DFT results

interface between N-terminated rocksalt TaN(111) and fcc Rh(111), lower crystal first, 3:4 ratio of surface cells, max. strain 0.1%, 30° between close-packed directions of adjacent crystals by r2SCAN (remark: an idealized interface; a layer is distorted or partly rebuilt) → interlayer spacing (between the lower TaN and the upper Rh) 2.75 Å, d$_{min}$(N–Rh) across the lower TaN/upper Rh interface 3.19 Å
bcc Mo(110) / 4 atomic planes of CsCl-type NiAl(110) / bcc Mo(110) junction, layers given from bottom to top, coincidence supercell of 6:4:6 surface cells, strain ≤ 3.1%, close-packed directions rotated by 16° then 16° from one crystal to the next by r2SCAN (remark: an idealized interface) → lower-interface interlayer spacing, Mo–NiAl 2.30 Å, shortest Mo–Al interatomic distance at the lower Mo/NiAl interface 2.69 Å, shortest Mo–Ni interatomic distance at the lower Mo/NiAl interface 2.59 Å